According to BEEF-vdW, TaPt2Ni (space group Pmmn) has a D(E) averaged from about 0.4 eV below to about 0.4 eV above EF of 0.545 states/eV per atom.